Computed values

1. amorphous InGaZnO$_{4}$ generated with a cooling rate of 270 K/ps, In atom (bonded to 6 O; 3.69 Å from the defect) at an O vacancy holding two H (charge +2; as one H on metal and a hydroxyl; the missing O was bonded to 1 In, 1 Ga and 2 Zn; nearest metals Ga at 1.8 Å, Zn at 2.1 Å, In at 2.3 Å, Zn at 2.5 Å and Zn at 3.3 Å): LAK on r²SCAN geometries (remark: such values missed their lab check, which had only other elements; a learned potential made the glass) ¹¹⁵In quadrupolar coupling constant C_Q 166 MHz